First-principles data

* gas-phase reaction Al(N(CH3)2)2Cl → Al(N(CH3)2)(CH3N)Cl + CH3: RPBE//PBE0-D3(BJ) (remark: not checked against measurements) reaction enthalpy at 298 K 311.8 kJ/mol
* BuNH2 adsorbed on hydroxylated α-Al2O3(0001), with 15.3 bridging OH per nm², coverage 0.73 × 10¹⁴ cm⁻², molecular state: r2SCAN+rVV10 deformation energy of the surface 0.05 eV, deformation energy of the adsorbate 0.05 eV, interaction energy of the deformed adsorbate and surface -0.87 eV, nonlocal dispersion term of the adsorption energy -0.34 eV
* the gas-phase dissociation TiF⁺ → Ti⁺ + F: ωB97M-V//ωB97X-D3(BJ) (remark: not checked against measurements; unsure, as CCSD(T) disagrees) dissociation energy at 0 K 5.52 eV
* antipolar orthorhombic (Pbca) Hf0.5Zr0.5O2, clamped to the polar phase's (001) plane at +1% biaxial strain, in its own lowest orientation, one quasi-random Hf16Zr16O64 cell: LDA (remark: not checked against measurements) energy relative to the polar Pca21 film -19.1 meV per formula unit
* amorphous HfO2 with 6.7×10¹⁴ OH/cm², reaction Hf(NMe2)4 → HfC8H24N4(H)* (in which the surface's O-H bond parts, with what it took from the surface in brackets; Hf(NMe2)4 = tetrakis(dimethylamido)hafnium) at a full inhibitor layer of butanethiol (bound by BuSH + OH* → C4H9S* + H2O; 3.3 per nm²), surface cell area 1.19 nm²: r2SCAN+rVV10 (remark: not checked against measurements; one patch of a glass that a learned potential made) reaction energy (from the separated reactants to the adsorbed products) -1.75 eV
* GaMe3 adsorbed on Si(100)-(2×1), with one F on each dimer atom, coverage 0.85 per nm², reacted: split into GaC2H6 (on Si) and CH3 (on Si), 1 Ga-C bond opened: ωB97M-V//r2SCAN+rVV10 (remark: not checked against measurements; other products may be lower) reactive adsorption energy from the gas (negative if exothermic) -1.25 eV
* indium gallium zinc oxide [R3m], La_Ga center, ordered model, charge q = 0: PBEsol (partly with r2SCAN force constants) + T-matrix (remark: not checked against measurements; the real, disordered material conducts heat much less well) resonant phonon-scattering frequency 2.0 THz
* gas-phase ion-pair formation e⁻ + MeCHO → CH3CO⁺ + H⁻ + e⁻, parent molecule: acetaldehyde: r2SCAN-D4//ωB97X-D3(BJ) (remark: not checked against measurements) thermochemical threshold energy at 0 K 9.99 eV
* Ti2CS [P63/mmc], DFT-r2SCAN optimised crystal structure: r2SCAN + Boltzmann transport with a constant mean free path (remark: this method missed its lab check) ordinary weak-field Hall coefficient at 295 K (negative if electron-like) (field along a) -20.4 ×10⁻¹⁰ m³/C, ordinary weak-field Hall coefficient at 295 K (negative if electron-like) (field along c) -7.78 ×10⁻¹⁰ m³/C, ordinary weak-field Hall coefficient at 295 K (negative if electron-like) (averaged over directions) -16.2 ×10⁻¹⁰ m³/C
* gas-phase reaction Ta(NtBu)(NEtMe)3 + H2 → Ta(NtBu)H(NEtMe)2 + HNEtMe: ωB97M-V//PBE0-D3(BJ) (remark: not checked against measurements) reaction enthalpy at 298 K 78.1 kJ/mol, Gibbs energy of reaction at 298 K and 1 bar 55 kJ/mol, Gibbs energy of reaction at 500 K and 1 bar 38 kJ/mol, Gibbs energy of reaction at 700 K and 1 bar 23 kJ/mol
* bare C54 TiSi2(001) surface, reaction MoCl5 → MoCl5* (between the inhibitors) at a full inhibitor layer of butylphosphonic acid (bound by BuPO3H2 → PC4H10O3* + H*; 3.8 per nm²), surface cell area 1.57 nm², p = 10 Pa: transition-state theory on rev-vdW-DF2//r2SCAN+rVV10 (remark: not checked against measurements; each molecule is taken to wait as the bound ion; from a constrained structure, not a true saddle; the adsorbed precursor is ionized, so this holds only at about one per cell; the slab has a lower form; the top may be a constrained point on the way into the layer; with estimated vibrations) log10 of the rate constant of the reaction from the adsorbed state in s⁻¹ (400 °C) 9.4
* bare Mo(110) slab, bis(ethylbenzene)molybdenum adsorbed on a full inhibitor layer of 3-hexyne (bound by hexyne → C6H9* + ½ H2; 3.3 per nm²), less one molecule per cell,, surface cell area 1.54 nm², p = 10 Pa: transition-state theory on optB88-vdW//r2SCAN+rVV10 (remark: not checked against measurements; a structure isn't fully relaxed; with estimated vibrations) log10 of the equilibrium fractional coverage by the intact molecule, ignoring reactions (250 °C) -5.3
* the aqueous cleavage of the Si-N bond of Si(NH2)3-NHSiH3 (a cluster model of silicon nitride) by HF, 3 further explicit waters, etchant at 1 mol/L, associative path: PBE0-D3(BJ)/SMD//B3LYP-D4 (remark: this method missed its lab check) Gibbs energy of the product complex relative to the separated reactants (25 °C) -74.2 kJ/mol
* tetragonal PbTiO3 [P4mm], interstitial Si: HSE06 (remark: a lower state may be missing; this method missed its lab check on levels) zero phonon line (hole capture at charge +3) 2.24 eV, relaxation energy (hole capture at charge +3) 0.93 eV, mean phonon energy (hole capture at charge +3) 55 meV, lower bound on the Huang Rhys factor (hole capture at charge +3) 17.0, classical barrier to nonradiative capture (hole capture at charge +3) 0.46 eV, emission peak if radiative (hole capture at charge +3) 1.31 eV
* GeS2 glass, reaction Ge-S + HF → Ge-F + H-S of one molecule with one Ge-S bond, local geometry of one site selected for a low transition state: Ge–S 2.25 Å, Ge–S–Ge 104°, 4 S nearest neighbours at the attacked Ge, 2 Ge at the leaving S: r2SCAN on r2SCAN+rVV10 geometries (remark: barely checked against measurements; a learned potential made the glass; other bonds change too; probably about 0.2 eV too low, to judge by coupled cluster on molecules; the highest of 2 saddles; includes a lasting rearrangement of the glass; a higher saddle may lie on the way) transition-state energy (relative to the free gas and the empty glass) 0.16 eV
* Cl-passivated Si(001)-(2×1), neutral S atom on Si's site, 2.36 nm² supercell: r2SCAN+rVV10 (remark: this method missed its lab check; includes a rearrangement of the surface) segregation energy from the ninth atomic layer to the third atomic layer (under a dimer row) (negative if favourable) -0.32 eV
* 4-formula-unit SrTiO3 perovskite supercell with 1 Ba substituted for Sr, (110) film at -2% biaxial strain, space group Pmm2, pseudocubic axes a ≤ b, single domain at 0 K and fixed strain: r2SCAN+rVV10 with PBEsol's Born charges and ε∞ (remark: this method missed its lab check; functionals disagree over twofold along one direction; functionals disagree on how polar it is; for one orientation of the dopants; the cell is polar, so this may be a frozen ferroelectric's response; its symmetry isn't settled; omits the quantum motion that keeps real SrTiO3 non-polar) mean static permittivity 111, static permittivity normal to the film 112, static permittivity along a 112, static permittivity along b 112, static permittivity along c 107
* 4H-silicon carbide [P63mc], (P_Si + H_i) complex, 4H polytype, charge 0, Cs symmetry, atom: the defect's P, with 1 H and 4 C as neighbours: r2SCAN on-site force constant (stiffest axis, with all other atoms held) 32.3 eV/Å², on-site force constant (middle axis, with all other atoms held) 32.0 eV/Å², on-site force constant (softest axis, with all other atoms held) 17.6 eV/Å²
* bare RuAl(110), C atom (in C12H13Ru; bonded to H, 2 C and Ru, and to Ru of the surface) of reacted (benzene)(1,3-cyclohexadiene)ruthenium (split into C12H13Ru (on Al and Ru) and H (on Ru)), coverage 1.00 per nm²: r2SCAN on r2SCAN+rVV10 geometries (remark: other products may be lower) Bader charge of C (ground state) -0.34 e, Bader charge of C (with the core hole, counting its charge) -1.22 e, adsorbate's gain of Bader electrons with the core hole (which overstates the charge transfer) 0.87
* amorphous InGaZnO_x (In/Ga/Zn molar ratio 1/1/4), Ga atom (bonded to 4 O; 3.74 Å from the defect) at an O vacancy (charge 0; the missing O was bonded to 2 In and 2 Zn; nearest metals In at 1.8 Å, In at 2.2 Å, Zn at 2.4 Å, Zn at 3.0 Å and Zn at 3.4 Å): LAK on r2SCAN geometries (remark: such values missed their lab check; a learned potential made the glass; it may ionize in a larger cell) quadrupole coupling C_Q of ⁷¹Ga 13.5 MHz
* a vacancy of Sb beside a vacancy of Sb in free-standing monolayer antimonene (buckled honeycomb): rev-vdW-DF2 (remark: depends on the cell's size; not checked against measurements) binding energy (positive if they attract) (between neutral defects) 1.38 eV
* transformation of Si(OH)3(CH3) plus HF into SiF(OH)2(CH3) plus H2O under aqueous conditions, non-ionized species at 1 mol·L⁻¹ in pure water, solvent not modeled explicitly: r2SCAN-D4/SMD//B3LYP-D4 (remark: checked against only a few measurements; the continuum hydrates HF too weakly) Gibbs energy of reaction at 25 °C -40.9 kJ/mol
* elementary step ScI3* + AlI2* → AlI3* + ScI2* on Al/Sc-terminated Al3Sc(111): RPBE//rev-vdW-DF2 (remark: the barrier may be too low, as DFT didn't follow the whole path; a lower minimum lies just before the saddle; the top lies below the separated reactants or products) activation barrier from the separately adsorbed reactants 0.56 eV
* gaseous SiMe3(dmp), name: (3-dimethylaminopropyl)trimethylsilane: ωB97M-V without VV10//ωB97X-D3(BJ) dipole moment 0.50 D